First-principles data

r2SCAN+U run on Ba₆Mn₅O₁₅ (R32, no. 155) finished: ΔEf = -2.6 eV/atom
r2SCAN+rVV10 run on Fr₂Zn₃S₄ (Ibam, no. 72) finished: ΔEf = -1.2 eV/atom
r²SCAN run on ordered Sr₀.₅Ca₀.₅Zn (Amm2, no. 38) finished: ΔEf = -0.2 eV/atom
r2SCAN+rVV10 run on triniobium octabromide (R3̄m, no. 166) finished: ΔEf = -1.1 eV/atom